[MACE-MPA-0 (machine-learned potential)] RhNiZnGa in F-43m, cubic, under biaxial strain of +3.6% in the (110) plane, other dimensions fixed: energy difference ΔE with respect to the unstrained lattice = 35.50 meV atom⁻¹, mean in-plane stress σ∥ (positive = tensile) = 10.83 GPa